Computed values

Sn at the Ir(111)/3C-SiC(111) coincidence interface with Si-terminated SiC, Γ = 1/0.77 atoms/nm², 4:3 interface supercell, twisted by 30°, SiC lattice strained 1.9% and 1.9%
functional: r²SCAN
remark: not checked against measurements; an idealized interface, with no sites tried inside the SiC
solute segregation energy to the lowest-energy site from a substitutional site in bulk Ir (negative if bound): -0.72 eV

Ir (fcc) sigma-3 (112)[11̄0] symmetric tilt grain boundary containing Ti, substitutional at the most open Ir site, one solute per 0.72 nm²
functional: r²SCAN
remark: this method missed its lab check
E_seg relative to a substitutional site in bulk Ir (negative if bound): 0.30 eV